Computed values

Within CCSD(T)//ωB97X-D3(BJ), the gas-phase addition MoO2Cl2 + HI → MoO(OH)Cl2I (remark: not checked against measurements) is found to have a ΔrH(298 K) of 13.1 kJ mol⁻¹. MoCl5 adsorbed on a full inhibitor layer of phenol (bound by phenol → C6H5O* + ½ H2; 2.6 per nm²), less one molecule per cell, on clean Mo(110) surface (1.54 nm² cell) was studied in transition-state theory on optB88-vdW//r2SCAN+rVV10 (remark: not checked against measurements; with estimated vibrations), where its Arrhenius parameter Ea of molecular desorption at 400 °C equals 5.52 eV, its log10 of the molecular desorption rate constant in s⁻¹ at 250 °C equals -35.2, its log10 of the molecular desorption rate constant in s⁻¹ at 400 °C equals -23.3 and its log10 of the molecular desorption rate constant in s⁻¹ at 550 °C equals -15.8. Within ωB97M-V/SMD//B3LYP-D4, the aqueous oxidation of the Si-Si bond of Si(SiH3)(NH2)(OH)-SiH3 (a cluster model of silicon with nitrogen) by peracetic acid (3 further explicit waters, etchant at 1 mol/L, multistep oxidation) (remark: this method missed its lab check) is found to have a maximum Gibbs energy rise from the reactants or any minimum to a later transition state at 25 °C of 42.3 kJ mol⁻¹, a common logarithm of the transition-state theory (TST) rate per bond per second in 1 molar etchant at 25 °C of 5.4 and a base-10 logarithm of the second-order rate constant per bond in L/(mol·s) from the Eyring equation at 25 °C and infinite dilution of 5.4. a molecule of C4H7NO4 in an aqueous environment (singlet, closed by a hydrogen bond from an acidic OH to another of its oxygens, protonated at amine N and carboxyl O; ligand, in any protonation state: L-aspartate) was studied in B3LYP-D4/C-PCM with no outer waters, where its highest harmonic vibrational frequency equals 3492 cm^-1. CoTa2 (I4/mcm) (r2SCAN structure) was studied in LAK + Boltzmann transport with a constant relaxation time (remark: the same calculation in r2SCAN missed its lab check on Hall coefficients for a constant mean free path), where its low-field Hall coefficient R0 for H ∥ a at T = 295 K equals 2.27 ×10⁻¹⁰ m³/C, its ordinary Hall coefficient R0 in the low-field limit (T = 295 K, H ∥ c, negative for electrons) equals -2.30 ×10⁻¹⁰ m³/C and its ordinary ⟨RH⟩ (295 K, B → 0, orientation average) equals 0.749 ×10⁻¹⁰ m³/C. Within r2SCAN-D4//ωB97X-D3(BJ), the gas-phase dissociative electron attachment e⁻ + Ir(thd)(CO)2 → Ir(thd)(CO)⁻ + CO (thd: 2,2,6,6-tetramethyl-3,5-heptanedionato) (remark: not checked against measurements) is found to have a thermochemical onset at 0 K of 1.49 eV. Within HSE06 hybrid DFT, Co_Hf in m-HfO2 (charge +2, spin 3/2, about C1 symmetry, nucleus: O with 1 Co at 1.84 Å and 2 Hf at 2.11 to 2.15 Å, 1.84 Å from the atom with the most spin) (remark: a lower, rearranged state exists; the ground state is unsure) is found to have a principal component of A(¹⁷O) with the smallest absolute value of -4.72 MHz, a ¹⁷O A-tensor eigenvalue of intermediate magnitude of 4.88 MHz, a ¹⁷O A-tensor eigenvalue of largest magnitude of -9.66 MHz and an A_iso^core(¹⁷O) of 1.12 MHz. Within r2SCAN meta-GGA, YNiGe2 (Cmcm) (r2SCAN structure, axes a < c < b) is found to have an average carrier speed at the Fermi level of 6.39 ×10⁵ m/s. the gas-phase ion-pair formation e⁻ + ReOF → ReF⁺ + O⁻ + e⁻ was studied in ωB97M-V//ωB97X-D3(BJ) (remark: not checked against measurements), where its thermochemical onset at 0 K equals 13.41 eV. the gas-phase dissociative ionization e⁻ + Hf(SH) → Hf + SH⁺ + 2 e⁻ was studied in PBE0-D3(BJ)//ωB97X-D3(BJ) (remark: not checked against measurements; an atom's spin-orbit lowering may be too small; the neutral has a lower form), where its thermochemical onset at 0 K equals 14.14 eV. Within HSE06 hybrid DFT, Mo_i in B3 AlAs (remark: a lower state may be missing; less sure for a partly filled d or f shell; this method missed its lab check) is found to have an ε(+/2+) − Ev of 0.45 eV, an Ec − ε(+/2+) of 1.64 eV, an ε(0/+) − Ev of 1.03 eV and an Ec − ε(0/+) of 1.06 eV. Within HSE06 hybrid DFT, Ru on Al's site in AlSb (F-43m) is found to have a most positive stable charge state of 1 e and a lower limit of the stable charge states of -2 e. An O atom (bonded to 2 Ga; 2.73 Å from the defect) at an O vacancy (charge 0; the missing O was bonded to 2 Ga and 1 Zn; nearest metals Ga at 1.6 Å, Ga at 1.7 Å, Zn at 1.8 Å, Ga at 3.7 Å and Zn at 3.9 Å) in non-crystalline In–Ga–Zn oxide with [In]:[Ga]:[Zn] = 1:3:2 was studied in r2SCAN meta-GGA (remark: not checked against measurements; a learned potential made the glass; with the core hole its sign may differ), where its initial-state chemical shift of the O 1s binding energy from its mean in the defect-free film equals -0.70 eV and its change in the atom's initial-state O 1s binding energy on introducing the defect equals 0.09 eV. gaseous AlH2(NEtMe) (name: (ethylmethylamido)dihydridoaluminium) was studied in r2SCAN-D4//ωB97X-D3(BJ) (remark: not checked against measurements; the ion is at best metastable), where its adiabatic electron affinity (AEA) equals 0.14 eV and its VDE (anion) equals 0.72 eV. Within PBE0-D3(BJ)/SMD//B3LYP-D4, the reaction of aqueous HF plus H3O⁺ that breaks the Hf–N bond in a Hf(OH)3-NHHf(OH)3 cluster representing the oxidized surface of hafnium nitride (3 further explicit waters, etchant at 1 mol/L, its parts already together, a path on which the metal first binds the new group) (remark: this method missed its lab check; includes the metal's uptake of water; the metal may hold too few waters; forms with a further bridge, which can be much lower, were left out) is found to have a ΔG of the reactant complex vs. separated reactants (25 °C) of -170.5 kJ mol⁻¹, a Gibbs free energy of the first transition state (Hf-F bond formation) relative to the separated reactants at 25 °C of -137.1 kJ mol⁻¹, a ΔG(separated reactants → intermediate) at 25 °C, with the bond still intact and a new ligand other than water on the metal of -220.3 kJ mol⁻¹ and a G_rel of the product complex (25 °C, reference: infinitely separated reactants) of -280.1 kJ mol⁻¹. IrCl adsorbed on Ir(111) with an Si precoverage of 16.5 nm⁻² (1.03 nm² cell) was studied in r2SCAN+rVV10//rev-vdW-DF2 (remark: the same calculation in rev-vdW-DF2 missed its lab check on clean surfaces; the surface itself rearranges; the layer rearranges into a lower form than its reference; an adsorbed state may be short-lived; the layer is metastable), where its ΔEf (vs. Ir(s), HCl(g), H2(g)) equals -2.07 eV and its ΔE_ads relative to the clean surface (positive = weaker adsorption) equals -2.02 eV.